Calculated properties

Q: What does r²SCAN, intrinsic part, bands filled at 300 K give for tetragonal Ca5Ge3 (space group I4/mcm, No. 140)?
A: The spin Hall conductivity in r2SCAN with the spin along its own flow is 2 ħ/e S/cm and the spin Hall conductivity in r2SCAN is 18 ħ/e S/cm.

Task: estimate the r²SCAN, intrinsic part, bands filled at 300 K result for TiP-type ZrAs (space group P63/mmc).
Answer: spin Hall conductivity in r2SCAN with the spin along its own flow 69 ħ/e S/cm and spin Hall conductivity in r2SCAN -415 ħ/e S/cm

Task: estimate the r²SCAN, intrinsic part, bands filled at 300 K result for Ca2Rh3Al (space group R-3m).
Answer: spin Hall conductivity in r2SCAN with the spin along its own flow 167 ħ/e S/cm and spin Hall conductivity in r2SCAN 175 ħ/e S/cm

Q: What does r²SCAN, intrinsic part, bands filled at 300 K give for Nb2CAs MAX phase?
A: The spin Hall conductivity in r2SCAN with the spin along its own flow is 5 ħ/e S/cm and the spin Hall conductivity in r2SCAN is -52 ħ/e S/cm.

Task: estimate the r²SCAN, intrinsic part, bands filled at 300 K result for tetragonal La5SbTe4 (space group I4/mmm, No. 139).
Answer: spin Hall conductivity in r2SCAN with the spin along its own flow 35 ħ/e S/cm and spin Hall conductivity in r2SCAN -77 ħ/e S/cm

Task: estimate the r²SCAN, intrinsic part, bands filled at 300 K result for orthorhombic MgSn2Sb2 (space group Cmc21, No. 36).
Answer: spin Hall conductivity in r2SCAN with the spin along its own flow 75 ħ/e S/cm and spin Hall conductivity in r2SCAN 156 ħ/e S/cm

Q: What does r²SCAN, intrinsic part, bands filled at 300 K give for Sc4C (space group P-3m1) (remark: without its moments)?
A: The spin Hall conductivity in r2SCAN with the spin along its own flow is 8 ħ/e S/cm and the spin Hall conductivity in r2SCAN is -1 ħ/e S/cm.

Q: What does r²SCAN, intrinsic part, bands filled at 300 K give for Hf2SnP (space group P63/mmc)?
A: The spin Hall conductivity in r2SCAN with the spin along its own flow is 84 ħ/e S/cm and the spin Hall conductivity in r2SCAN is -742 ħ/e S/cm.

Task: estimate the r²SCAN, intrinsic part, bands filled at 300 K result for Zr3Ge2 (space group P4/mbm).
Answer: spin Hall conductivity in r2SCAN with the spin along its own flow 27 ħ/e S/cm and spin Hall conductivity in r2SCAN -208 ħ/e S/cm

Q: What does r²SCAN, intrinsic part, bands filled at 300 K give for WRu2 (space group I41/amd) (remark: two meshes differ by 39)?
A: The spin Hall conductivity in r2SCAN with the spin along its own flow is 19 ħ/e S/cm.

Q: What does r²SCAN, intrinsic part, bands filled at 300 K give for Pd3Ag6Au2 (space group P-1)?
A: The spin Hall conductivity in r2SCAN with the spin along its own flow is 132 ħ/e S/cm and the spin Hall conductivity in r2SCAN is 375 ħ/e S/cm.

Task: estimate the r²SCAN, intrinsic part, bands filled at 300 K result for sillenite-type Bi12GaO20.
Answer: spin Hall conductivity in r2SCAN with the spin along its own flow 47 ħ/e S/cm and spin Hall conductivity in r2SCAN 84 ħ/e S/cm